Simulation summary

* bare Mo(110), ordered monolayer of the carboxylic acid C3H6O2 (R-COOH → RCOO* + ½ H2, R = ethyl): BEEF-vdW on rev-vdW-DF2 geometries (remark: not checked against measurements; a small difference, which magnifies errors; at one density or more, a carboxylate has bent over, and binds through its carbon too) reaction energy per additional molecule as coverage goes from 3.58 to 4.09 nm⁻² (negative if favourable) -1.7 eV, reaction energy per additional molecule as coverage goes from 4.09 to 4.77 nm⁻² (negative if favourable) -1.4 eV
* reaction dmap* + NH3* → Hdmap* + NH2* on Cu(111), Hdmap: 1-dimethylamino-2-propanol, dmap: 1-dimethylamino-2-propoxide: harmonic transition-state theory on optB88-vdW//rev-vdW-DF2 (remark: the same calculation in rev-vdW-DF2 missed its lab check on barriers) base-10 logarithm of the per-site forward rate constant in s⁻¹ at 200 °C and unit coverages 3.2, base-10 logarithm of the per-site forward rate constant in s⁻¹ at 300 °C and unit coverages 4.7, base-10 logarithm of the per-site forward rate constant in s⁻¹ at 400 °C and unit coverages 5.8, base-10 logarithm of the per-site reverse rate constant in s⁻¹ at 300 °C and unit coverages 11.7
* alpha-quartz silica, H_i center, charge 0, spin 1/2, about C2 symmetry, nucleus: O with 2 Si at 1.61 to 1.62 Å, 2.42 Å from the atom with the most spin, mean of 2 alike: hybrid DFT (HSE06) (remark: this charge is never the stable one) isotropic hyperfine interaction with the oxygen-17 nucleus -9.17 MHz, anisotropic ¹⁷O hyperfine coupling constant b (A∥ = a + 2b) -4.75 MHz, oxygen-17 quadrupole coupling constant (QCC) -5.47 MHz, quadrupole asymmetry parameter 0.20, N↑ − N↓ in the atom's Voronoi cell 0.024 electrons, net s-electron spin within the atom's projector augmented-wave sphere 0.001 electrons
* bare GaAs(110), C atom (bonded to O and 2 C; one of 2 alike) of intact adsorbed acetylacetone (enol), coverage 0.74 per nm²: r2SCAN ΔSCF on r2SCAN+rVV10 geometries (remark: not checked against measurements; less sure, as electrons probably drifted into a level that the hole pulls down) C 1s XPS chemical shift with respect to the C atom of gaseous acetylacetone that is bonded to O and 2 C and lies 1.25, 1.43 and 1.50 Å from its non-hydrogen neighbours -0.98 eV, final-state (screening) part of the C 1s shift (relative to C bonded to O and 2 C in gaseous Hacac, 1.25, 1.43 and 1.50 Å from its heavy neighbours) -2.72 eV
* a-Al2O3 slab with 7.2 surface OH per nm², reaction O-[C3H9Si]* + MoOF4 → O-MoOF3* + [C3H9Si]F at a full inhibitor layer of (dimethylamino)trimethylsilane (bound by SiMe3(NMe2) + H* → SiC3H9* + C2H7N; 2.7 per nm²), less one molecule per cell,, surface cell area 1.11 nm²: r2SCAN+rVV10 (remark: not checked against measurements; one patch of a glass that a learned potential made; the slab has a lower form) energy of the adsorbed products relative to the separated reactants -1.77 eV, ΔE_rxn (separated reactants → separated products) -0.99 eV
* the gas-phase ion-pair formation e⁻ + NiFCl → NiCl⁺ + F⁻ + e⁻: CCSD(T)//ωB97X-D3(BJ) (remark: not checked against measurements) thermodynamic energy threshold E_thr at 0 K 10.71 eV
* diamond cubic Si (Fd-3m), interstitial Ru, charge -1, spin 1/2, about D2d symmetry, nucleus: Si with 4 Si at 2.31 to 2.38 Å and 1 Ru at 2.44 Å, 2.44 Å from the atom with the most spin, mean of 4 alike: hybrid DFT (HSE06) (remark: the isotropic part lacks core polarization) smallest-magnitude principal value of the ²⁹Si hyperfine tensor -0.01 MHz, intermediate-magnitude principal value of the ²⁹Si hyperfine tensor 0.55 MHz, ²⁹Si principal hyperfine coupling constant of largest magnitude -24.9 MHz
* gas-phase reaction GeMe3(NHtBu) → GeMe3(NH2) + Me2C=CH2: transition-state theory on ωB97M(2)//PBE0-D3(BJ) (remark: not checked against measurements) log10 k_uni (s⁻¹) in the high-pressure limit at 200 °C -17.7, log10 k_uni (s⁻¹) in the high-pressure limit at 300 °C -12.3, log10 k_uni (s⁻¹) in the high-pressure limit at 400 °C -8.5
* B-O bond-breaking reaction of water with the borosilicate glass model B(OH)2-OSi(OH)3 in aqueous solution, associative mechanism in pure water, 3 extra explicit H2O, alternative to the lowest-energy path found: r2SCAN-D4/SMD//B3LYP-D4 (remark: this method missed its lab check) activation free energy at 25 °C (largest rise from the reactants or any earlier minimum) 48.1 kJ mol⁻¹
* reaction HMe-amd* → Me-amd* + H* on Ir(111), HMe-amd: N,N'-dimethylacetamidine, Me-amd: N,N'-dimethylacetamidinate: harmonic transition-state theory on r2SCAN+rVV10//rev-vdW-DF2 (remark: the same calculation in rev-vdW-DF2 missed its lab check on barriers) base-10 logarithm of the forward reaction rate constant in s⁻¹ at 200 °C 8.3, base-10 logarithm of the forward reaction rate constant in s⁻¹ at 300 °C 9.3, base-10 logarithm of the forward reaction rate constant in s⁻¹ at 400 °C 10.1, base-10 logarithm of the per-site reverse rate constant in s⁻¹ at 300 °C and unit coverages 5.2, common logarithm of the reaction probability per molecule striking the surface from the gas at 300 °C 0.0
* the aqueous cleavage of the B-N bond of B(NH2)(OH)-NHB(NH2)2 (a cluster model of boron nitride) by HF2⁻, 3 further explicit waters, etchant at 1 mol/L, associative path: LC-ωPBE-D3(BJ)/SMD//B3LYP-D4 (remark: this method missed its lab check; in ωB97M-V/SMD it lies below a neighboring minimum, so is no barrier from that side) relative Gibbs energy of the third transition state (hydrogen transfer, 25 °C, separated reactants = 0) 34.9 kJ mol⁻¹
* hexagonal ruthenium (P63/mmc), freestanding 2.35-nm-thick (0001)-oriented thin film, 11-layer slab at 300 K, current in the [11-20] direction: RPBE on rescaled r2SCAN geometries (remark: not checked against measurements) ballistic conductance divided by width (Gb/W) 45.4 G₀/nm, ballistic Landauer conductance per cross-sectional area G/A 1.48 ×10¹⁵ S/m², ballistic conductance per unit area relative to bulk 1.03, (σ/τ)/(σ/τ)_bulk at equal constant τ 0.924